Simulation summary

A15 Ta₃Sb(1 0 0) surface, Ta-terminated, with Ta₂Sb beneath
functional: r2SCAN
work function: 3.65 eV

rhombohedral Sc₄Ir₃Zn(0001) surface [R3̄m], Sc-terminated, with Ir and Sc beneath
functional: r2SCAN
work function: 2.92 eV

NiCu2Zn5 [I4/mmm], (101) surface, ending in Zn over Zn and Cu
functional: r2SCAN
work function: 4.23 eV

orthorhombic Cu₅As₂(0 2 1) surface [Ibam], terminated by 2 Cu, with CuAs₂ beneath
functional: r2SCAN
work function: 4.85 eV

tetragonal Sc₂MgZr(1 0 1) surface [P4/mmm], Sc-terminated, with Mg beneath
functional: r2SCAN
work function: 3.26 eV

tetragonal Y₂Pt₃CuSi₄(1 0 0) surface [P4̄m2], YPtCuSi₂-terminated, with YPt₂Si₂ beneath
functional: r2SCAN
work function: 4.30 eV

monoclinic Co₃Ni₇(0 1 0) surface [C2/m], Co₃Ni₇-terminated, with Co₃Ni₇ beneath
functional: r2SCAN
work function: 4.76 eV

La3Cu2Sn2 [Immm], (101) surface, ending in half a plane of La over La and Sn
functional: r2SCAN
work function: 2.72 eV

tetragonal LaNiPtGa₂(0 0 1) surface [P4/nmm], terminated by a half-occupied layer of La, with Pt beneath
functional: r2SCAN
work function: 2.42 eV

cubic Ni₈N(1 1 1) surface [Fm3̄m], terminated by a half-occupied layer of N, with 4 Ni beneath
functional: r2SCAN
work function: 5.16 eV

orthorhombic NbRhSi(1 0 0) surface [Pnma], terminated by a half-occupied layer of Nb, with Nb beneath
functional: r2SCAN
work function: 3.65 eV

orthorhombic Y₂GaTe(0 1 0) surface [Cmcm], Te-terminated, with Y beneath
functional: r2SCAN+rVV10
work function: 3.57 eV

WAl2 [P6422], (10-10) surface, ending in 2 Al over Al
functional: r2SCAN
work function: 4.03 eV

orthorhombic TiRuO₄(1 0 0) surface [Cmmm], O-terminated, with TiRuO₂ beneath
functional: r2SCAN
work function: 5.71 eV

cubic perovskite BaNbO₃(1 1 1) surface [Pm3̄m], Nb-terminated, with BaO₃ beneath
functional: r2SCAN
work function: 4.01 eV

tetragonal Ni₃Pt₄Sn(1 0 1) surface [I4/mmm], terminated by a half-occupied layer of Sn, with Pt beneath
functional: r2SCAN
work function: 4.81 eV